When marcasite-type CuSe₂(010)/cubic Mg₂Ge(110) is calculated with r2SCAN+rVV10 (remark: this method failed a lab check: work of separation), the work per unit area to separate the interface into two free surfaces is 2.25 J m⁻². When Fm-3m Na2Se(110) on P21/c Ba3As14(001) is calculated with r2SCAN+rVV10, the work per unit area to separate the interface into two free surfaces is 0.25 J m⁻², the shortest distance across the interface is 2.71 angstrom and the interface dipole (ID) is -0.87 eV. When monoclinic TaSe₃(101̄)/rhombohedral GeTe(112̄0) is calculated with r2SCAN+rVV10 (remark: this method failed a lab check: work of separation), the work per unit area to separate the interface into two free surfaces is 0.27 J m⁻². We ran r2SCAN+rVV10 on Pm-3m LiTl(110) on I41/amd ZrSiO4(110) (remark: this method failed a lab check: work of separation) and found that its work per unit area to separate the interface into two free surfaces is 1.21 J m⁻². When tetragonal PbTiO₃(100)/PbFCl-type LaSF(001) is calculated with r2SCAN+rVV10, the work per unit area to separate the interface into two free surfaces is 1.05 J m⁻², the shortest distance across the interface is 2.54 angstrom and the interface dipole (ID) is -0.19 eV. When hexagonal NbSe₂(0001)/trigonal La₂O₃(0001) is calculated with r2SCAN+rVV10 (remark: this method failed a lab check: work of separation), the work per unit area to separate the interface into two free surfaces is 0.40 J m⁻². We ran r2SCAN+rVV10 on cubic ZrRh₃(111)/trigonal Sb₂Te(0001) and found that its work per unit area to separate the interface into two free surfaces is 2.41 J m⁻², its shortest distance across the interface is 2.56 angstrom and its work function of ZrRh₃ minus that of Sb₂Te is 0.11 eV. When tetragonal TiAlN₂(001) [rock salt (100)]/hexagonal Nb₂GaC(101̄0) is calculated with r2SCAN+rVV10, the work per unit area to separate the interface into two free surfaces is 1.86 J m⁻², the shortest distance across the interface is 2.25 angstrom and the work function of TiAlN₂ minus that of Nb₂GaC is -2.48 eV. We ran r2SCAN+rVV10 on monoclinic TiO(201)/cubic CoGa(110) and found that its work per unit area to separate the interface into two free surfaces is 2.49 J m⁻², its shortest distance across the interface is 1.92 angstrom and its work function of TiO minus that of CoGa is -1.98 eV. When rutile IrO₂(110)/tetragonal Ba₂SnO₄(001) is calculated with r2SCAN+rVV10 (remark: this method failed a lab check: work of separation), the work per unit area to separate the interface into two free surfaces is 1.29 J m⁻². We ran r2SCAN+rVV10 on Pmc21 AlInN2(010) [wurtzite (10-10)] on I41/a SrWO4(101) and found that its work per unit area to separate the interface into two free surfaces is 0.90 J m⁻², its shortest distance across the interface is 2.21 angstrom and its interface dipole (ID) is 1.56 eV. When MoN(101̄0) (δ-MoN type) with a TiAl(101) overlayer is calculated with r2SCAN+rVV10 (remark: this method failed its lab check), the reversible work per unit area to separate the interface into two free surfaces is 3.37 J m⁻², the work of adhesion (lesser of the work of separation and twice the metal surface energy) is 3.37 J m⁻² and the θc is 50 deg.